| Formula | Symmetry | Theory | hot-electron lifetime at 2 eV (G0W0) [fs] | λ$_{IMFP}$ of electrons at an energy of 2 eV (G0W0) [nm] | λ$_{IMFP}$ of electrons at an energy of 5 eV (G0W0) [nm] | G0W0 quasiparticle lifetime of holes 2 eV below the Fermi level [fs] | Inelastic mean free path (IMFP) of 2 eV holes from G₀W₀ [nm] |
|---|---|---|---|---|---|---|---|
| MoB3 | R-3m | G0W0 from r2SCAN | 9.2 | 4.0 | 1.2 | 16.4 | 5.3 |